Computed values

Task: estimate the r²SCAN+rVV10 result for an Al atom (bonded to O and 2 C, and to O of the surface) of intact adsorbed AlMe2(OiPr) on bare α-quartz SiO2(0001), closed by siloxane bridges (coverage 0.70 per nm²).
Answer: internuclear distance of the aluminum-oxygen bond 1.81 Å, d<sub>min</sub>(Al–C) 1.94 Å, longest Al-C bond distance 1.95 Å, bond length between adsorbate Al and surface O 1.96 Å and z − z(top heavy atom of the adsorbate-free surface) 2.0 Å